Compound & Symmetry & System & Functional & Remark & Result \\
\hline
zinc-blende InP & F$\bar{4}$3m & antisite P on the In sublattice adjacent to Mg replacing In, charge +1, Cs symmetry, local vibrational mode: the 4th highest of 12 found about its light atoms & r2SCAN & further local modes may be missing & fraction of the mode's kinetic energy on one P atom 2.23 Å from the defect P atom 0.04; KE_atom/KE_mode for P at 2.27 Å from the defect P (rank 3 of 3 such atoms, largest share first) 0.04; angle between ⟨110⟩ and the displacement of the defect P atom 1 deg \\
hexagonal La$_{2}$O$_{3}$ & - & O self-interstitial adjacent to Hf replacing La, charge -1, C3 but nearly C3v symmetry, local vibrational mode: the 4th highest of 4, mainly a stretch of Hf-O & r2SCAN & the structure may be metastable in r2SCAN; may lie within the host's longitudinal optical band & mode kinetic energy fraction on O at 2.43 Å from the defect's O 0.22; KE(defect O)/KE(mode) 0.13; mode kinetic energy fraction on O at 2.98 Å from the defect's O 0.09; mode kinetic energy fraction on the top contributor of 3 nearby O atoms 0.08; fraction of the mode's kinetic energy on a nearby O atom (2nd largest contribution among 3 such atoms) 0.08; modal KE fraction (nearby O, 3rd highest value of 3) 0.07 \\